First-principles data

Ta₂HfW₅ [No. 25] by HSE06 -> volume 17 Å³/atom